Calculated properties

the platinum lead bismuth oxide PtPbBiO6 (space group P312, No. 149) was studied in HSE03, where its volume per atom equals 13.7 Å3/atom.
Within rVV10, the silver gold sulfide AgAuS (space group P2_1/m, No. 11) (-1% biaxial strain in the (100) plane) is found to have a strain energy per atom of 0.974 meV atom⁻¹ and a ⟨σ∥⟩ (tension positive) of -0.683 GPa.
Within PBEsol, the molybdenum mercury indium fluoride MoHgInF6 (space group P312, No. 149) (on the lattice of MoZnInF6) is found to have a maximum site-projected spin moment of 1.796 μ_B.
ordered Ba0.5Ca0.5Se (space group R-3m, No. 166) (on the lattice of BaCaTe2) was studied in r2SCANh, where its calculated band gap Eg equals 3.15 eV.
Within r2SCAN, Zn4S3Se (space group Pmn21) is found to have an E_form of -0.95 eV atom⁻¹.
Within r2SCAN, In4AlAs3Sb2 (space group Cm, No. 8) is found to have a density of 5.334 g cm⁻³, a nearest-neighbor distance averaged over all atoms of 2.620 Å, a unit-cell parameter a of 14.56 Å, a b of 4.378 Å, a unit-cell edge length c of 10.71 Å and a lattice angle β of the conventional cell of 119.5 deg.
Ba8NiPt3 intermetallic (space group R-3m, No. 166) was studied in r2SCAN, where its volume per atom equals 45.4 Å3/atom.
Within PBEsol, the cesium rubidium lithium phosphide Cs3RbLi2P2 (space group Pm, No. 6) (remark: without LO-TO splitting) is found to have a highest-frequency Γ mode without LO–TO splitting of 502 cm-1.
CdHgC4N4Se4 (space group I-4) was studied in MACE-MPA-0 (machine-learned potential), where its E_form equals 0.19 eV atom⁻¹.
the titanium niobium oxide TiNbO4 (space group I-4m2, No. 119) was studied in r2SCAN, where its volume per atom equals 12.4 Å3/atom.
the lanthanum copper oxide LaCuO2 (space group P6_3/mmc, No. 194) (+1% biaxial strain in the (0001) plane, other dimensions held) was studied in PET-MAD-S 1.6 (machine-learned potential), where its strain energy per atom equals 2.440 meV atom⁻¹ and its ⟨σ∥⟩ (tension positive) equals 2.137 GPa.
Within r2SCAN, Al3PSb2 (space group I-4m2, No. 119) (-1% biaxial strain in the (110) plane) is found to have a volume per atom of 25.9 Å3/atom.
Within HSE12, Ga3P2Sb (space group Cm, No. 8) is found to have a volume per atom of 22.9 Å3/atom.
Within r2SCAN, ordered Ta0.5Nb0.5Co3 (space group Fm-3m, No. 225) (+1% biaxial strain in the (110) plane) is found to have a volume per atom of 11.8 Å3/atom.
Within HSE06, the lithium sodium tantalum sulfide Li2NaTaS4 (space group P-42m, No. 111) (+1.5% biaxial strain in the (001) plane) is found to have a calculated band gap Eg of 4.17 eV.
Within PBEsol, ZrHfGe2Sb2 (space group P4mm, No. 99) (on the lattice of ZrNbGe2Sb2) is found to have a phonon-limited basal-plane resistivity at 300 K of 12.47 μΩ-cm, a phonon-limited electrical resistivity ρc at 300 K of 50.48 μΩ-cm, a dimensionless electron–phonon coupling λel-ph of 0.282 and an electron mean free path at 300 K of 11.63 nm.